DFT results

## NaZn₂In₂ (space group No. 139)
DFT-LDA results
calculated band gap E_g: 0.00 eV

## SnGeSb₂Te₅ (space group No. 1), P1 chemical order, 56% hetero-pairs
DFT (PBEsol) results
cell volume per atom: 31.0 Å³/atom